- As1 In2 Sb1 (P-4m2), Si_In: a hydrogen-like model (on r2SCAN+rVV10's band mass) (remark: a hydrogen-like estimate) HSE06 donor ionization energy 0.00 eV, HSE06 depth of the defect's deepest level from the nearer band edge 0.00 eV
- Bi1 In1 S3 (P21/m), vanadium substituting for Bi: the study of a defect in HSE06 (with r2SCAN+rVV10's lattice and size correction) HSE06 donor ionization energy 1.62 eV, defect acceptor ionization energy EA − EV calculated with HSE06 1.18 eV, HSE06 depth of the defect's deepest level from the nearer band edge 0.82 eV
- Al1 Cd1 S1 Sb1 (R3m), Si_Al: a hydrogen-like model (on r2SCAN+rVV10's band mass) (remark: a hydrogen-like estimate) HSE06 donor ionization energy 0.02 eV, HSE06 depth of the defect's deepest level from the nearer band edge 0.02 eV
- Mo2 O7 Zn1 (P21), vanadium substituting for Zn: the study of a defect in HSE06 (with r2SCAN's lattice and size correction) HSE06 donor ionization energy 1.54 eV, defect acceptor ionization energy EA − EV calculated with HSE06 4.81 eV, HSE06 depth of the defect's deepest level from the nearer band edge 1.98 eV